{"formula": "oxygen interstitial near the heterointerface of an amorphous HfO₂ film on amorphous In₂O₃", "case": "depth of 6.9 Å in amorphous In₂O₃ from interface 1, 2 O neighbor(s) in charge state +2, 4 In neighbor(s) in charge state -2", "xc": "DFT-HSE06", "remark": "one site in one model; shallow levels aren't counted; its depth differs with its charge", "stable charge with the Fermi level at the VBM of amorphous In2O3 [e]": 2, "stable charge with the Fermi level at the CBM of amorphous In2O3 [e]": -2}